Computed values

## Si(111), with one F on each top Si atom, etch step (*Si)3Si• + C2F6(g) → (*Si)3SiF + CF3(CF2)(g) (the dangling bond taking F from C2F6), 1.15 nm² cell
RPBE//r2SCAN+rVV10 results
remark: not checked against measurements
pre-reaction adsorption energy, negative for a bound state: 0.18 eV
reaction energy at infinite separation of both reactants and products: -0.38 eV
reaction energy to the adsorbed products, referenced to the separated reactants, excluding desorption: -0.23 eV
desorption energy (E_des) of the gas-phase product: -0.15 eV

## β-Si₃N₄(0001) substrate with reactive-site densities of 6.0 NH₂/nm² and 6.0 NH/nm², reaction N-Hf(NMe2)3* + N2H4 → N-Hf(NMe2)2(NHNH2)* + HNMe2 (co-reactant's ligand exchange; following N-H* + Hf(NMe2)4 → N-Hf(NMe2)3* + HNMe2; the grafted Hf is bonded to one NH and one NH2 of the surface), 1.50 nm² supercell
r2SCAN+rVV10 results
remark: not checked against measurements
adsorption energy prior to reaction, negative for binding: -0.94 eV
E_rxn (separated products vs. separated reactants): -0.18 eV
reaction energy from separated reactants to separated products, best site found: -0.40 eV
reaction energy to the adsorbed product state, referenced to the separated reactants, before desorption: -0.67 eV
E_des of the gaseous product: 0.49 eV

## hydrogen-covered silicon (001) 2×1 surface, reaction SiH4(g) + H* → SiH3* + H2(g) (exchange with a surface group; the two bonds swap partners) at a surface Ge atom next to Si, 2.36 nm² supercell
HSE06-D3(BJ)//r2SCAN+rVV10 results
remark: not checked against measurements
adsorption energy prior to reaction, negative for binding: -0.29 eV
E_rxn (separated products vs. separated reactants): -0.39 eV
reaction energy to the adsorbed product state, referenced to the separated reactants, before desorption: -0.44 eV
E_des of the gaseous product: 0.05 eV

## a-SiO₂ with 4.1 F atoms/nm², etch step (*O)2SiF2 + H(g) → (*O)SiHF2 + *O• (H• breaking the Si-O back bond, from the Si side), before its 1.60 Å bond breaks, one Si at the site has bonded neighbors F at 1.56, 1.58 Å and O at 1.60, 1.61 Å, simulation cell area 1.45 nm²
RPBE//r2SCAN+rVV10 results
remark: not checked against measurements; one patch of a glass that a learned potential made; one site of one small amorphous model; the surface is metastable, as it has a lower form
pre-reaction adsorption energy (negative = favorable): 0.06 eV
reaction energy ΔEr (product relative to isolated reactants): 1.60 eV

## H-covered Si(001)-2×1, with one C atom just under the site, reaction Si3H8(g) + H* → SiH3* + Si2H6(g) (exchange with a surface group; the molecule's Si atom gives one of its own H atoms to the leaving group, and takes the surface's) at a surface Si atom, 2.36 nm² supercell
HSE06-D3(BJ)//r2SCAN+rVV10 results
remark: not checked against measurements
adsorption energy prior to reaction, negative for binding: -0.65 eV
E_rxn (separated products vs. separated reactants): -0.28 eV
reaction energy to the adsorbed product state, referenced to the separated reactants, before desorption: -0.59 eV
E_des of the gaseous product: 0.31 eV

## Ge(111) with a single bromine atom chemisorbed on each first-layer germanium atom, etch step (*Ge)3GeBr + HBr(g) → (*Ge)2GeBr2 + *GeH (HBr breaking the Ge-Ge back bond), cell area 1.25 nm²
rev-vdW-DF2//r2SCAN+rVV10 results
remark: not checked against measurements
pre-reaction adsorption energy (negative = favorable): -0.19 eV
reaction energy ΔEr (product relative to isolated reactants): 1.84 eV

## bare (101)-oriented anatase TiO₂ surface, etch step ClF3(g) → ClF2 (on 1 O) + F (on 1 Ti) (ClF3 breaking its Cl-F bond), cell area 1.16 nm²
rev-vdW-DF2//r2SCAN+rVV10 results
remark: not checked against measurements
pre-reaction adsorption energy (negative = favorable): -1.14 eV
reaction energy ΔEr (product relative to isolated reactants): -1.19 eV

## OH-covered wurtzite ZnO(0001) with 5.6 bridging OH groups per nm², reaction O-H* + InMe3 → O-InMe2* + CH4 (first ligand exchange), 1.08 nm² supercell
HSE06-D3(BJ)//r2SCAN+rVV10 results
remark: not checked against measurements; the polar slab has an unscreened field
adsorption energy prior to reaction, negative for binding: -1.46 eV
E_rxn (separated products vs. separated reactants): -1.97 eV
reaction energy from separated reactants to separated products, best site found: -2.05 eV
reaction energy to the adsorbed product state, referenced to the separated reactants, before desorption: -2.24 eV
E_des of the gaseous product: 0.27 eV